Computed values

With r²SCAN, we obtain for SiO2 (P41212) (α-cristobalite structure, in tension along [100], other stresses relaxed) (remark: on a k-mesh that may miss the band edges) a computed band gap at 38.1% tensile strain of 1.99 eV, a computed band gap at 38.8% tensile strain of 2.09 eV, a computed band gap at 39.4% tensile strain of 2.15 eV, a computed band gap at 40% tensile strain of 2.21 eV, a computed band gap at 40.6% tensile strain of 2.26 eV and a computed band gap at 41.2% tensile strain of 2.35 eV.

With r²SCAN, we obtain for an ordered substitutional alloy with Si occupying 1/16 of the Ge sites in Ge (Fd-3m) (R3m Ge15Si cell, zero net charge, [111] tensile loading, transverse and shear stresses relaxed) (remark: on a k-mesh that may miss the band edges) a computed energy gap E_g at 0% elongation (top of the filled states to bottom of the empty states, vanishing if the solute adds free electrons or holes) of 0.44 eV, a computed energy gap E_g at 1% elongation (top of the filled states to bottom of the empty states, vanishing if the solute adds free electrons or holes) of 0.36 eV, a computed energy gap E_g at 2.5% elongation (top of the filled states to bottom of the empty states, vanishing if the solute adds free electrons or holes) of 0.20 eV, a computed energy gap E_g at 5% elongation (top of the filled states to bottom of the empty states, vanishing if the solute adds free electrons or holes) of 0.00 eV, a computed energy gap E_g at 7.5% elongation (top of the filled states to bottom of the empty states, vanishing if the solute adds free electrons or holes) of 0.00 eV and a computed energy gap E_g at 10% elongation (top of the filled states to bottom of the empty states, vanishing if the solute adds free electrons or holes) of 0.00 eV.